Vacancy-mediated Zr diffusion on the Ti sublattice in C54 TiSi2 (Fddd) was studied in DFT-r2SCAN, where its migration barrier (in all three dimensions) equals 3.97 eV and its top of the highest hop in which the guest moves equals 3.97 eV.
BaZn3(BO3)2F2 (10-10) (P-3) (terminated by half a layer of BaZn, with O beneath, from the bulk band edges) was studied in DFT-r2SCAN, where its ionization energy equals 6.44 eV.
Within r²SCAN+rVV10, a self-trapped electron in Sn2TeSe6 (C2/m) (remark: no self-trapped carrier was found) is found to have a trapping energy of 0.00 eV.
Li on the Hg site in ordered Mg0.5Hg0.5S (P3m1) (in the growth that favours it most) was studied in r²SCAN with HSE06 band edges, where its formation energy with Fermi level at valence band top (charge +1) equals 0.27 eV and its formation energy with Fermi level at valence band top (charge -1) equals 1.10 eV.
Within r²SCAN+rVV10, Rb2CuBr3 (013) (Pnma) (terminated by 2 Br, with RbBr beneath, from the bulk band edges) is found to have an electron affinity of 2.48 eV.
Within r²SCAN with HSE06 band edges, an Al vacancy defect in Y4Al2O9 (P21/c) (site 4e at 0.09 0.68 0.38) is found to have an emission width at 300 K (electron capture at charge -2) of 0.75 eV.
Within r²SCAN with HSE06 band edges, O on the F site in orthorhombic Li3AlF6 (site 4a at 0.01 0.41 0.66) is found to have a zero phonon line (electron capture at charge 0) of 6.20 eV, a relaxation energy (electron capture at charge 0) of 2.32 eV, a mean phonon energy (electron capture at charge 0) of 64 meV, a lower bound on the Huang Rhys factor (electron capture at charge 0) of 36.1, a classical barrier to nonradiative capture (electron capture at charge 0) of 1.63 eV and an emission peak if radiative (electron capture at charge 0) of 3.88 eV.
Sb on the Al site in Al7BN8 (Cm) (site 4b at 0.34 0.24 0.17, in the growth that favours it most) was studied in r²SCAN with HSE06 band edges, where its formation energy with Fermi level at valence band top (charge -4) equals 24.29 eV.
Within r²SCAN+rVV10 with HSE06 band edges, Co on the Ge site in ordered GeTe0.5Se0.5 (Pm) (site 1b at 0.46 0.5 0.47, in the growth that favours it most) (remark: further charges may be stable) is found to have a formation energy with Fermi level at valence band top (charge -1) of 0.85 eV.
Within DFT-r2SCAN, the (100) surface of GdTl3 (Pm-3m) (ending in 2 Tl over GdTl) is found to have a work function of 4.05 eV.
An O vacancy defect in BaCa2MgSi2O8 (P-3) (site 6g at 0.12 0.35 0.68, in the growth that favours it most) was studied in r²SCAN with HSE06 band edges (remark: further charges may be stable), where its formation energy with Fermi level in mid gap equals 1.42 eV.
Within DFT-r2SCAN, a random alloy of Bi0.75Eu0.25VO4 (I41/amd) is found to have an energy of formation of -2.33 eV/atom.